Computed values

CH3O_ad → CH3_ad + O_ad on the (010) facet of ScSi terminated by both Sc and Si (axis lengths c < a < b) by optB88-vdW//rev-vdW-DF2 (remark: the same calculation in rev-vdW-DF2 missed its lab check) -> activation barrier from the adsorbed reactant 1.57 eV
Ag + Sb system (two neutral atoms in free space), lowest potential curve found, separated-atom asymptote set to zero by scalar-relativistic CCSD(T) (remark: not checked against measurements) -> interaction energy (1.3 Å apart) 73.25 eV, interaction energy (1.4 Å apart) 46.59 eV, interaction energy (1.5 Å apart) 29.51 eV, interaction energy (1.6 Å apart) 18.47 eV, interaction energy (1.8 Å apart) 6.593 eV, interaction energy (2 Å apart) 1.507 eV
organosilicate glass (SiCOH) with one methyl group to three Si (modelled as Si30C10O55H30), one H2 molecule by PBE0-D3(BJ) on r2SCAN+rVV10 geometries (remark: not checked against measurements; the glass is a bond-switching model) -> solution energy at the lowest site (from the free gas, negative if bound, median over 5 cells) -0.13 eV
polar o-ZrO2 with 25% of the cations replaced by Ce, σ = 0, Zr24Ce8O64 SQS (one configuration), monodomain, direction 1 = longest axis, direction 3 = +P defined from the fluorite structure by r²SCAN (remark: not checked against measurements; the polar phase is strongly distorted; functionals disagree widely) -> piezoelectric constant e33 -0.75 C/m²
interstitial H at the interfaces of Si3N4 on both polar surfaces of Al0.25Ga0.75N, 3.6 Å into the Al0.25Ga0.75N from interface 1, the metal face, (0001), of Al0.25Ga0.75N against Si3N4, bonded to 1 N at charge +1, bonded to 1 Al + 2 Ga at charge -1, Fermi level at the VBM of Al0.25Ga0.75N, against H2 molecules by r²SCAN (remark: one site in one model; its depth differs with its charge; not checked against measurements) -> formation energy (charge -1) 4.34 eV
hydroxylated alpha-phase Al2O3 (0001) with 15.3 × 10¹⁴ bridging OH groups per cm², F atom (bonded to W; accepting an H bond from O; one of 5 alike) of intact adsorbed WF6, adsorption density 0.73 nm⁻² by PBEsol ΔSCF on r2SCAN+rVV10 geometries (remark: its lab check passed, but had no case like this; a bond of the surface opens; less sure, as electrons probably drifted into a level that the hole pulls down) -> core-level F 1s binding energy (from the vacuum level of the adsorbate-free surface, calibrated to one measured line) 689.31 eV
wurtzite aluminum nitride in P6_3mc, #186, boron incorporated on the nitrogen sublattice (B_N) by r2SCAN with HSE06 band edges -> zero phonon line (hole capture at charge -1) 2.99 eV, relaxation energy (hole capture at charge -1) 0.73 eV, mean phonon energy (hole capture at charge -1) 73 meV, lower bound on the Huang Rhys factor (hole capture at charge -1) 10.0, classical barrier to nonradiative capture (hole capture at charge -1) 1.74 eV, emission width at 300 K (hole capture at charge -1) 0.58 eV
methylated silica glass (SiCOH) with equal numbers of methyl groups and Si atoms (simulation cell Si22C22O33H66), reaction Si-CH3 + H2O → Si-OH + CH4 of one molecule with one Si-CH3 bond, one bond chosen for product stability, 1.83 Å long, coordination 3 O + 1 C at the attacked Si and 3 H + 1 Si at the leaving C, angles to the bond at that C 108°, 111°, 113° by r2SCAN+rVV10 (remark: the glass is a bond-switching model) -> zero-point correction to the energy of the molecule beside the bond before it reacts (relative to the free gas and the empty glass) 0.12 eV, zero-point correction to the transition-state energy (relative to the free gas and the empty glass) -0.02 eV, zero-point correction to the reaction energy (from the free gas and the empty glass, with the by-product removed to the gas) 0.03 eV
MoO2Cl2 on bare wurtzite-structured ZnO(10-10), molecular adsorption, coverage 0.75 nm⁻² by RPBE-D3//r2SCAN+rVV10 (remark: not checked against measurements; partly dissociated, with a bond stretched by over 18%; at best metastable, as a reacted form is lower in r2SCAN+rVV10) -> adsorption energy (negative if bound) -2.76 eV
the gas-phase dissociation GeF(NH2)3 → Ge(NH2)3 + F by B2GP-PLYP-D3(BJ)//ωB97X-D3(BJ) (remark: not checked against measurements) -> bond dissociation energy at 0 K 5.61 eV
BPSG with an atomic ratio B:P:Si = 3:2:14 (modeled as Si28B6P4O75), one Ar atom, at one cell's bottleneck, in a ring of 5 Si, 1 B, 1 P and 7 O atoms, centred 2.24 Å from the nearest atom of the undisturbed glass, closest contact Ar to B 2.65 Å by PBE0-D3(BJ) on r2SCAN+rVV10 geometries (remark: not checked against measurements; the glass is a bond-switching model) -> barrier to permeation (highest point of the easiest path through the glass, relative to the free gas) 1.00 eV, barrier to diffusion (highest point of the easiest path through the glass, relative to the lowest site) 1.18 eV
adsorbate-free Ru (0001) facet, adsorbed product of the step TaCl5 → TaCl4* + Cl*, adsorption density 0.99 nm⁻² by r2SCAN on r2SCAN+rVV10 geometries (remark: the product may have lower forms) -> work function with the adsorbate 5.02 eV